DFT results

Formula & Space group & Theory & Result \\
\hline
CmP3O9·3H2O & P-6 & DFT-r2SCAN & total magnetic moment 7 μB per formula unit; magnetisation μ$_{0M}$ 0.35 T \\
CmS & Fm$\bar{3}$m & DFT-r2SCAN & total magnetic moment 0.00 μB per formula unit \\
PaCmO$_4$ & R$\bar{3}$m & DFT-r2SCAN & total magnetic moment 0.00 μB per formula unit \\
RaCuCmO$_2$(BO$_3$) & P4bm & DFT-r2SCAN & total magnetic moment 0.00 μB per formula unit \\